Computed values

formula  space group  functional  remark  ΔH_mix from the Fm-3m end members Ca and Li [meV/atom]
cubic Li3Ca  Pm-3m  r2SCAN  doubtful: it includes the strain energy of another functional's geometry  58.39